Calculated properties

Crystal, Symmetry, System, Method, Result
AgSrBaSb, "F-43m, No. 216", at 300 K, r²SCAN+rVV10, median mean free path of heat carriers 6.6 nm; median speed of heat-carrying phonons 1.4 km s⁻¹; median relaxation time of heat-carrying phonons 4.3 ps
InMgAgSe3, "Cm, No. 8", -, r²SCAN+rVV10, lattice vibrational free energy at 50 K 25 meV per atom; lattice vibrational free energy at 100 K 19 meV per atom; lattice vibrational free energy at 200 K -7 meV per atom; lattice vibrational free energy at 298 K -44 meV per atom; lattice vibrational free energy at 600 K -200 meV per atom; lattice vibrational free energy at 1000 K -466 meV per atom
δ′-Ti2N, I41/amd, -, r2SCAN, ωp 3.1 eV; Fermi velocity vF (rms) 0.33 ×10⁶ m/s; ħω_ln 26 meV; root-mean-square phonon energy ħω_2 weighted by electron–phonon coupling 37 meV; EPC constant λ × second moment of the phonon energy ⟨ω²⟩ 460 meV²; λ-weighted median phonon energy 26 meV
TiY4Si2O9F6, "Cmcm, No. 63", -, r2SCAN, hole Fröhlich coupling constant 9.16; average energy of the polar longitudinal-optic modes 71 meV
MnSrBaSe3, "Pnma, No. 62", at 300 K, r²SCAN+rVV10, frequency at 50% cumulative lattice thermal conductivity 42 cm^-1; frequency at 90% cumulative lattice thermal conductivity 103 cm^-1
Y2Cu2O2SeS, P4mm, -, r2SCAN, "Y c-axis RMS displacement at 298 K 0.080 Å; u_rms,⊥c(Y, 298 K) 0.073 Å; Cu c-axis RMS displacement at 298 K 0.145 Å; u_rms,⊥c(Cu, 298 K) 0.140 Å; O c-axis RMS displacement at 298 K 0.091 Å; u_rms,⊥c(O, 298 K) 0.072 Å"
LaY3B4O12, "R32, No. 155", holes, r²SCAN + SOC, thermoelectric power (TEP) at 900 K with doping of 1e+18 per cubic centimetre 767 μV K⁻¹; thermoelectric power (TEP) at 900 K with doping of 1e+19 per cubic centimetre 569 μV K⁻¹; thermoelectric power (TEP) at 900 K with doping of 1e+20 per cubic centimetre 373 μV K⁻¹; thermoelectric power (TEP) at 900 K with doping of 1e+21 per cubic centimetre 191 μV K⁻¹
LaHO, "P4/nmm, No. 129", at 600 K, r2SCAN, phonon thermal conductivity 5.4 W/m-K; isotopically pure κph 5.4 W/m-K; lattice thermal conductivity at a crystallite size of 100 nm 3.5 W/m-K; lattice contribution to the thermal diffusivity 2.3 mm²/s; volumetric heat capacity at constant volume 2.35 MJ/(m³ K); heat-capacity-weighted relative anharmonic linewidth (% of phonon frequency) 5.1
As2SeS2, "R-3m, No. 166", holes, HSE06 + SOC, (S²σ/τ)_max at T = 300 K 28 ×10¹⁰ W/(m K² s); (S²σ/τ)_max at T = 600 K 64 ×10¹⁰ W/(m K² s); (S²σ/τ)_max at T = 900 K 92 ×10¹⁰ W/(m K² s)
MgS2, "Pa-3, No. 205", -, r2SCAN, high-frequency dielectric constant ε∞ 5.14; ionic contribution to the dielectric constant 3.42; index of refraction 2.27; optical anisotropy Δn 0.000; electronic zero-frequency reflectivity R(0) 0.150; electronic dipole polarizability 7.88 Å³ per formula unit
Hg3Te2Cl2, I213, -, r²SCAN and r²SCAN+rVV10, frequency of the highest polar LO mode 186 cm^-1
MnKCl3, "P4/mbm, No. 127", -, r²SCAN+U and HSE06, frequency ω of the strongest infrared-active mode 240 cm^-1; integrated intensity of the strongest infrared absorption band 270 km/mol; ΣI_IR 934 km/mol; frequency of the highest polar LO mode 292 cm^-1
2H-InAs, -, holes, HSE06 + SOC, (S²σ/τ)_max at T = 300 K 4.2 ×10¹⁰ W/(m K² s); (S²σ/τ)_max at T = 600 K 16 ×10¹⁰ W/(m K² s); (S²σ/τ)_max at T = 900 K 33 ×10¹⁰ W/(m K² s)
SnSr2O2S2, "C2/m, No. 12", -, r2SCAN, Sr RMS displacement per axis at 0 K 0.042 Å; Sn RMS displacement per axis at 0 K 0.037 Å; O RMS displacement per axis at 0 K 0.057 Å; S RMS displacement per axis at 0 K 0.055 Å
La3YIr2, C2/m, "Y 3d core level, reference: yttrium, in space group 194", r2SCAN, Fermi-referenced EB 156.03 eV; BE shift 0.23 eV; initial-state shift -0.03 eV; core-hole screening contribution to the binding energy shift 0.26 eV
Ba2U2O7, Imma, at 300 K, r²SCAN+U, lattice thermal conductivity κL in the a direction 1.6 W/m-K; lattice thermal conductivity along [010] 1.7 W/m-K; κ_lat (c axis) 1.6 W/m-K